DFT results

With r2SCAN meta-GGA, we obtain for an O atom (neighbours In at 2.05 Å (which has 4 O), In at 2.20 Å (6 O), In at 2.45 Å (6 O), In at 2.49 Å (6 O); 2.19 Å from the defect) at an O vacancy (charge +2; the missing O was bonded to 2 In and 2 Zn; nearest metals In at 2.2 Å, Zn at 2.2 Å, In at 2.3 Å, Zn at 2.8 Å and Zn at 3.4 Å) in amorphous In-Zn oxide (In:Zn = 1:2) (remark: not checked against measurements; a learned potential made the glass; without the cell's charged background, about 0.2 eV higher per unit of positive charge; with the core hole its sign may differ) an O 1s binding energy shift in the initial-state approximation, relative to the O mean in the pristine film of 0.51 eV and a change in the atom's initial-state O 1s binding energy on introducing the defect of 0.60 eV.
Calculations on an O atom (bonded to 3 In and 1 Zn; 2.90 Å from the defect) at an O vacancy (charge 0; the missing O was bonded to 3 In; nearest metals In at 1.7 Å, In at 2.3 Å, In at 2.5 Å, In at 3.0 Å and In at 3.2 Å) in a-In-Zn-O (cation ratio In:Zn = 2:1) with r2SCAN meta-GGA (remark: not checked against measurements; a learned potential made the glass; the structure isn't a minimum in HSE06; with the core hole its sign may differ) yield an O 1s binding energy shift in the initial-state approximation, relative to the O mean in the pristine film of 0.57 eV and a change in the atom's initial-state O 1s binding energy on introducing the defect of 0.29 eV.